{"compound": "SiO2(101) (α-cristobalite, 4.9 single silanols/nm²)", "system": "band of the Hf-O stretch of OH bonded to Hf (mixed with the bend of OH bonded to Hf; the 2nd highest in wavenumber of 3 such; one mode per cell) at the reacting site before the step Hf-O-H* + ZnEt2 → Hf-O-ZnEt* + C2H6 (earlier: HfCl4 binds at O-H and loses Cl as HCl, then H2O replaces the grafted group's Cl with OH, releasing HCl (three times)), simulation cell of 1.6 nm²", "method": "rev-vdW-DF2", "mean bond distance of the stretching bonds [Å]": 1.998}